We ran LDA on SnFe5 (P-3m1) and found that its net magnetic moment is 1.9 μB/atom.
When the (0 1 0) NiCo surface (Pnma) (7.9-Å-thick slab) is calculated with r2SCAN, the net magnetic moment is 1.3 μB/atom.
We ran PBEsol on Hg3Ce (P63/mmc) and found that its net magnetic moment is 0.2 μB/atom.
We ran HISS on the (0 1 0) OsK2Cs2O4 surface (C2/m) (12.8-Å-thick slab) and found that its net magnetic moment is 0.2 μB/atom.
We ran rMS-RPBEl on the (1 0 0) CuCo2Ru surface (I-4m2) (3.5-Å-thick slab) and found that its net magnetic moment is 1.3 μB/atom.
When Ni2PdPtFe6 (P4mm) is calculated with HSEsol, the net magnetic moment is 2.1 μB/atom.
When AlFe2 (I41/amd) is calculated with PBEsol+SOC, the net magnetic moment is 1.4 μB/atom.
We ran PBEsol on Co2MnFe6 (R-3) and found that its net magnetic moment is 2.1 μB/atom.
When Ni2Co5Mn3 (P4/mmm) is calculated with HSE06 (remark: not the ground state), the net magnetic moment is 2.2 μB/atom.
We ran PBEsol+SOC on the (3 1 1) Cu3Au-type Pt3Mn surface (5.8-Å-thick slab) and found that its net magnetic moment is 1.1 μB/atom.
When FeNbTa4 (C2/m) is calculated with r²SCAN+rVV10, the net magnetic moment is 0.1 μB/atom.
We ran HISS on the (0 0 1) CoMg4 surface (C2/c) (11.7-Å-thick slab) and found that its net magnetic moment is 0.3 μB/atom.
When the (11-20) CuCo surface (R-3m) (7.4-Å-thick slab) is calculated with r²SCAN+rVV10, the net magnetic moment is 0.9 μB/atom.
When the (10-10) Pd2Co3Fe surface (P-3m1) (9.0-Å-thick slab) is calculated with PBEsol, the net magnetic moment is 1.4 μB/atom.
When the (11-20) NiPd surface (P3m1) (7.9-Å-thick slab) is calculated with r2SCAN, the net magnetic moment is 0.6 μB/atom.
When Mn4Sc4Si3Ge (Pm) is calculated with HISS, the net magnetic moment is 1.3 μB/atom.
We ran MS1 on the (110) surface of Mg2MnGaN4 (Pmn21) (8.5 Å film) and found that its net magnetic moment is 0.2 μB/atom.
When a film, in (001) orientation, of Ni2Co (around 10 Å in thickness) is calculated with AM05, the net magnetic moment is 1.0 μB/atom.
We ran HSE12 on CuFeHf2 (P4/mmm) and found that its net magnetic moment is 0.1 μB/atom.
When the (11-20) AlRuLa2O6 surface (R-3) (11.1-Å-thick slab) is calculated with HSE06, the net magnetic moment is 0.1 μB/atom.
When the (11-20) surface of Mn2IrN (P-6m2) (9.2 Å film) is calculated with PBEsol (remark: doubtful), the net magnetic moment is 0.2 μB/atom.
We ran HSE12s on the (0 1 0) SnBi2FeO6 surface (P21/c) (12.0-Å-thick slab) and found that its net magnetic moment is 0.4 μB/atom.
When the (100) surface of Co2NiCu (I-4m2) (7.0 Å film) is calculated with PBEsol, the net magnetic moment is 1.0 μB/atom.
When the (1 0 0) Ni2Co5Fe surface (I4/mmm) (3.5-Å-thick slab) is calculated with r²SCAN+rVV10, the net magnetic moment is 1.8 μB/atom.
When the (1 0 0) NiMnP surface (P4/nmm) (8.4-Å-thick slab) is calculated with LDA, the net magnetic moment is 1.1 μB/atom.
When the (101) surface of CoPt (P4/nmm) (10.0 Å film) is calculated with PBEsol, the net magnetic moment is 1.1 μB/atom.
We ran LDA on the (1 0 0) IrFe3 surface (Pmmn) (8.0-Å-thick slab) (remark: doubtful) and found that its net magnetic moment is 0.4 μB/atom.
When the (0001) CoFe6 surface (R-3m) (5.7-Å-thick slab) is calculated with r2SCAN, the net magnetic moment is 2.7 μB/atom.
When the (1 0 1) Co2CaSb2 surface (I4/mmm) (11.8-Å-thick slab) is calculated with PBEsol (remark: doubtful), the net magnetic moment is 0.1 μB/atom.
When the (0 0 1) Ni6CoHf2 surface (C2/m) (5.9-Å-thick slab) is calculated with r²SCAN+rVV10, the net magnetic moment is 0.2 μB/atom.
When the (0 1 0) HfBi2FeO6 surface (P21/c) (6.0-Å-thick slab) is calculated with PBEsol, the net magnetic moment is 0.4 μB/atom.
We ran LDA on the (0 1 0) Tl2Ag2USe4 surface (C2/m) (4.2-Å-thick slab) and found that its net magnetic moment is 0.2 μB/atom.